1. monoclinic HfO2, nitrogen-hydrogen pair (N_O–H_i), charge +1, spin 1/2, on the O site with 3 Hf at a mean 2.08 Å, about C1 symmetry, nucleus: O with 4 Hf at 2.16 to 2.30 Å and 1 H at 2.38 Å, 2.87 Å from the atom with the most spin: r²SCAN on HSE06 geometries (remark: this charge is never the stable one) oxygen-17 quadrupole coupling constant (QCC) -0.69 MHz, Voronoi spin population of the atom 0.022 electrons
2. α-quartz SiO2 (P3221), fluorine-magnesium pair (FO–MgSi), charge 0, spin 1/2, about C1 symmetry, nucleus: O with 1 Si at 1.57 Å and 1 Mg at 1.82 Å, 2.97 Å from the atom with the most spin: r²SCAN on HSE06 geometries (remark: HSE06, which gave the structure, may spread the hole too far) oxygen-17 quadrupole coupling constant (QCC) -1.85 MHz, Voronoi spin population of the atom 0.098 electrons
3. sapphire (Al2O3), oxygen-site vacancy (VO), charge +1, spin 1/2, about C2 symmetry, nucleus: O with 4 Al at 1.84 to 1.98 Å, 1.84 Å from the atom with the most spin, mean of 2 alike: r²SCAN on HSE06 geometries oxygen-17 quadrupole coupling constant (QCC) 2.13 MHz, Voronoi spin population of the atom 0.019 electrons